{"compound": "baddeleyite-type HfO2", "system": "complex of a vacancy on the O sublattice and Sn replacing Hf, oxygen site having 3 hafnium neighbours, mean distance 2.08 Å, excess of spin-up over spin-down worth 0 μB at charge 0 and 1 μB at charge -1", "method": "r2SCAN + one-dimensional multiphonon theory with HSE06 coupling", "remark": "from an extrapolated curve; near or past the s-wave limit, so it only shows fast capture; such values missed their lab check badly, and real capture can be far faster", "direct multiphonon capture cross-section at 300 K (electron capture at charge 0) [cm²]": 1.9e-14}
{"compound": "4H-SiC", "space_group": "P63mc", "system": "interstitial C, net spin 1 μB at charge -1 and 0 μB at charge -2", "method": "DD-r2SCAN + one-dimensional multiphonon theory with HSE06 coupling", "remark": "such values missed their lab check badly, and real capture can be far faster", "direct multiphonon capture cross-section at 300 K (electron capture at charge -1) [cm²]": 1.2e-16}